| Crystal | Symmetry | Functional | Enthalpy of formation [eV atom⁻¹] |
|---|---|---|---|
| FeMgO₂ | Fddd, No. 70 | r2SCAN+U | -2.23 |
| ZnFeInO4 | Cm | r2SCAN+U | -1.79 |
| AsNiSc | F-43m, No. 216 | r2SCAN+rVV10 | -1.09 |
| Cu₂Ni₂O₅ | C2/m, No. 12 | r2SCAN+U | -0.87 |
| Cu2Hg2O5 | P1 | r2SCAN+rVV10 | -0.54 |
| CO₆Zr₂ | P-1, No. 2 | r2SCAN+rVV10 | -2.95 |
| Co₄Ga | R-3m, No. 166 | r2SCAN | -0.07 |
| Ga₂S₄Sr | Ama2, No. 40 | r2SCAN | -1.37 |
| CuGaSSe₂Zn | C222, No. 21 | HSE06 | -0.73 |
| LiMnPt₂ | P4/mmm, No. 123 | r2SCAN | -0.64 |
| Ga₃MoO₆ | Cm, No. 8 | r2SCAN+U | -2.11 |
| AlInO₄Sr | P2₁2₁2₁, No. 19 | r2SCAN+rVV10 | -2.77 |
| Ga₂O₆TiZn | R-3m, No. 166 | r2SCAN | -2.23 |
| LaIrSi | P213 | r2SCAN | -1.10 |
| Be₂CdTe₅Zn₂ | I-42d, No. 122 | r2SCAN+rVV10 | -0.48 |
| Ni₃O₅Ti | P3, No. 143 | r2SCAN+U | -1.86 |
| B₂Mg₃N₄ | I2₁3, No. 199 | r2SCAN | -1.01 |
| Ni2Pd11Sn3 | P4/mmm | r2SCAN | -0.34 |
| AuRuO2 | P-1 | r2SCAN | -0.63 |
| Ba2GaO3 | Cmc21 | r2SCAN | -2.46 |
| Ba2MnO3 | C2/c | r2SCAN+U | -2.60 |
| N₃PtTi₄ | P6₃/mmc, No. 194 | r2SCAN | -1.68 |
| Ga₅Mn₂ | P4/mbm, No. 127 | r2SCAN | -0.15 |
| Cu2Mo2O5 | P-1 | r2SCAN | -1.56 |